{"formula": "Ba1 Ge2 In6", "sg": "#123", "xc": "hybrid DFT (HSE06)", "theoretical electronic band gap [eV]": 0.00}
{"formula": "TiNi4Cu3", "sg": "I4/mmm", "xc": "DFT (r2SCAN)", "remark": "metallic, and in good metals electrons carry most of the heat", "Pugh ratio (K/G)": 2.74, "speed of longitudinal sound waves [km/s]": 5.74, "transverse sound velocity [km/s]": 2.84, "Debye velocity [km/s]": 3.19, "Debye temperature T_D [K]": 423, "minimum phonon thermal conductivity [W/(m·K)]": 1.3}
{"formula": "Mg2Pd5Si", "sg": "Pbam", "xc": "DFT (r2SCAN)", "mean Bader effective charge Q_B of Mg [e]": 1.61, "mean Bader effective charge Q_B of Pd [e]": -0.77, "mean Bader effective charge Q_B of Si [e]": 0.61}
{"formula": "Fe1 In1 Mg1 O4", "sg": "#74", "xc": "r2SCAN+U", "mean Bader effective charge Q_B of Mg [e]": 1.75, "mean Bader effective charge Q_B of Fe [e]": 1.86, "mean Bader effective charge Q_B of In [e]": 1.93, "mean Bader effective charge Q_B of O [e]": -1.39}